{"formula": "TiWRh₂", "sg": "P4/mmm, No. 123", "xc": "rev-vdW-DF2", "electronic density of states near the Fermi level (within about 0.2 eV) [states/eV per atom]": 0.884, "average band velocity magnitude at EF [10⁵ m/s]": 3.907}